First-principles data

sodium oxide Na2O2 (P-62m, No. 189) by DD-r2SCANH => energy by which the lowest direct gap exceeds the band gap with the DD-r2SCANH functional 0.47 eV
BaZnSn (P63/mmc) by r2SCAN => ρ 5.61 g/cm^3, formation energy with respect to competing phases -22 meV per atom, cohesive energy per atom 2.89 eV/atom, electronic density of states at the Fermi level N(EF) 0.16 per eV per atom
zirconium manganese germanide ZrMn6Ge6 (Immm, No. 71) by r2SCAN => ρ 7.69 g/cm^3, formation energy with respect to competing phases 21 meV per atom, cohesive energy per atom 3.98 eV/atom, electronic density of states at the Fermi level N(EF) 0.35 per eV per atom
potassium copper oxide K3Cu2O4 (Cmcm, No. 63) by r2SCAN => calculated VBM–CBM gap 0.51 eV
C5H2NBrCl4 (P1, No. 1) by r2SCAN+rVV10 => magnitude of the lattice energy 102.8 kJ mol⁻¹
LuYO3 (R-3) by PBE => ρ 7.22 g/cm^3, formation energy with respect to competing phases 49 meV per atom, cohesive energy per atom 7.05 eV/atom
cesium niobium chloride CsNbCl6 (R-3, No. 148) by PBE => ρ 2.70 g/cm^3, formation energy with respect to competing phases 6 meV per atom, cohesive energy per atom 3.60 eV/atom
alpha-MnF4 by HSE06 => calculated smallest valence-to-conduction band separation at the same k-point 4.36 eV, ρ 3.28 g/cm^3
LiLaTi2O6 (R3) by r2SCAN => ρ 4.92 g/cm^3, formation energy with respect to competing phases 59 meV per atom, cohesive energy per atom 6.50 eV/atom
ThICl3 (I213, No. 199) by PBE => total magnetic moment per atom 0.00 Bohr magnetons per atom
lithium scandium hafnium oxide LiScHfO4 (P2/m, No. 10) by HSE06 => calculated VBM–CBM gap 5.65 eV
BeP2O4F4 (I213) by HSE06 => calculated smallest valence-to-conduction band separation at the same k-point 8.17 eV